{"compound": "hexagonal gallium(III) nitride", "system": "pair made of a Ge substitutional on Ga and a Mn substitutional on Ga (GeGa–MnGa), charge 0, spin 5/2, about C1 symmetry, nucleus: Ga with 4 N at 1.91 to 1.96 Å, 3.18 Å from the atom with the most spin, the lower in isotropic coupling's size of 2 such", "method": "PBEsol on HSE06 geometries", "⁶⁹Ga quadrupole coupling constant [MHz]": -8.56, "net unpaired spin inside the atomic Voronoi polyhedron [electrons]": 0.010}
{"compound": "β-Ga2O3", "space_group": "C2/m", "system": "Ca on Ga's site next to Zr on Ga's site, charge +1, spin 1/2, on the Ga site with 6 O at a mean 2.00 Å and the Ga site with 6 O at a mean 2.00 Å, about C1 symmetry, nucleus: Ga with 4 O at 1.80 to 1.91 Å, 1.91 Å from the atom with the most spin", "method": "r2SCAN on HSE06 geometries", "⁶⁹Ga quadrupole coupling constant [MHz]": 32.7, "net unpaired spin inside the atomic Voronoi polyhedron [electrons]": -0.006}